Simulation summary

When tricarbonyl(1,3-cyclohexadiene)ruthenium adsorbed on a full inhibitor layer of acetic acid (bound by AcOH + OH* → C2H3O2* + H2O; 3.4 per nm²) on a-SiO$_{2}$ with an OH site density of 4.1 sites/nm² (1.45 nm² cell) is calculated with ωB97M-V//r2SCAN+rVV10 (remark: not checked against measurements; one patch of a glass that a learned potential made; the slab has a lower form), the molecular adsorption energy (negative if bound) is -0.80 eV.

We ran rev-vdW-DF2//r2SCAN+rVV10 on RuO4 adsorbed on a full inhibitor layer of iodoethane (bound by EtI → C2H4* + I* + ½ H2; 2.5 per nm²), less one molecule per cell, on clean Ru(0001) surface (1.57 nm² cell) (remark: not checked against measurements) and found that its molecular adsorption energy (negative if bound) is -4.07 eV.

We ran HSE06-D3(BJ)//r2SCAN+rVV10 on RuO4 adsorbed on a full inhibitor layer of hexafluoroacetylacetone (enol) (bound by Hhfac + NH2* → C5HO2F6* + NH3; 1.7 per nm²) on a-Si$_{3}$N$_{4}$ surface bearing 4.3 NH$_{2}$ groups and 4.3 NH groups per nm² (1.16 nm² cell) (remark: not checked against measurements; one patch of a glass that a learned potential made; the slab has a lower form) and found that its molecular adsorption energy (negative if bound) is -0.37 eV.

We ran rev-vdW-DF2//r2SCAN+rVV10 on tetrakis(dimethylamido)zirconium adsorbed on a full inhibitor layer of (dimethylamino)trimethylsilane (bound by SiMe3(NMe2) → SiC5H14N* + ½ H2; 2.0 per nm²), less one molecule per cell, on clean W(110) surface (1.48 nm² cell) (remark: not checked against measurements) and found that its molecular adsorption energy (negative if bound) is -1.80 eV.